Simulation summary

According to GGA-PBEsol, Sbᵢ migration in GaAs (path: the lowest for long-range travel, charge +1) has an E_mig of 0.68 eV.

According to rev-vdW-DF2//r²SCAN+rVV10, the reaction SiH4 → SiH3* + H* (dissociative adsorption) on bare monoclinic HfO2(-111) (1.31 nm² cell) (remark: not checked against measurements) has an E(pre-reaction complex) − E(surface) − E(gas-phase reactant) of -0.57 eV, a reaction energy relative to the separated reactants of -0.57 eV and a reaction energy from the separated reactants to the product, at the best site found of -0.71 eV.

At the r²SCAN+rVV10 level, the etch step (*Ge)GeCl3 + HF(g) + H2O(g) → *GeH + GeCl3F(g) + H2O(g) (HF breaking the last Ge-Ge back bond, with H2O as the proton's relay) on (111)-oriented germanium in which every top surface atom carries one H atom (1.25 nm² slab model) (remark: its k-points omit Γ, so the gap may be too wide) shows a vacuum-referenced energy of the slab's lowest unoccupied state after reaction and desorption of any volatile product of -3.20 eV.

At the LAK on r²SCAN geometries level, a Ga atom (bonded to 4 O; 3.14 Å from the defect) at an O vacancy (charge 0; the missing O was bonded to 3 Ga; nearest metals Ga at 1.5 Å, Ga at 1.6 Å, Ga at 2.2 Å, Ga at 3.1 Å and Zn at 3.5 Å) in amorphous Ga-Zn oxide (Ga:Zn = 5:1) (remark: such values missed their lab check; a learned potential made the glass) shows a ⁷¹Ga quadrupole coupling constant (C_Q) of 9.6 MHz.

At the DD-r²SCAN level, a hydrogen–vacancy defect pair (Hᵢ–v(C)) in diamond (C) (total magnetic moment 0 μB for q = +1 and 1 μB for q = 0) (remark: may be a broken-symmetry spin state; such values missed their lab check) shows a vertical emission energy for recombination of a conduction band electron with the defect in charge state +1 of 4.97 eV, a vertical photoionization energy for electron emission from charge state 0 of 5.25 eV, a vertical luminescence energy for valence-band hole capture, initial defect charge 0 of 0.33 eV and a vertical valence-band-to-defect transition energy, initial charge +1 of 0.62 eV.

According to LAK on r²SCAN geometries, a Zn atom (bonded to 4 O; 2.82 Å from the defect) at interstitial H (charge +1; as a hydroxyl; nearest metals In at 2.6 Å, In at 2.6 Å, In at 2.6 Å, In at 2.7 Å and Zn at 2.8 Å) in amorphous indium-zinc oxide (2:1 In:Zn) (remark: such values missed their lab check; a learned potential made the glass; includes a lasting rearrangement of the glass) has a ⁶⁷Zn C_Q of -11.7 MHz.

At the r2SCAN meta-GGA level, a Ga atom (neighbours O at 1.85, 1.87 and 1.87 Å; H at 1.61 Å; nearest metal Zn at 2.87 Å; 1.61 Å from the defect) at an O vacancy holding one H (charge +1; as H on metal; the missing O was bonded to 2 Ga and 2 Zn; nearest metals Zn at 1.7 Å, Ga at 1.9 Å, Ga at 2.3 Å, Zn at 2.4 Å and Ga at 3.4 Å) in a-In–Ga–Zn–O with cation ratio In:Ga:Zn = 1:3:2 (remark: not checked against measurements; a learned potential made the glass; without the cell's charged background, about 0.2 eV higher per unit of positive charge; with the core hole its sign may differ) shows an initial-state ΔBE(Ga 1s) vs. the Ga mean in the defect-free film of 0.44 eV and an initial-state contribution to the Ga 1s binding energy shift, referenced to the same atom with no defect present of 0.21 eV.

At the RPBE level, BeTe (F-43m) (under (111)[-1-12] shear, all other stress components relaxed) shows a τ_true at shear strain γ = 21% of 7.94 GPa, a τ_true at shear strain γ = 24.5% of 9.00 GPa, a τ_true at shear strain γ = 28% of 9.67 GPa, a τ_true at shear strain γ = 29% of 9.69 GPa, a τ_true at shear strain γ = 29.8% of 9.67 GPa and a τ_true at shear strain γ = 30.6% of 9.52 GPa.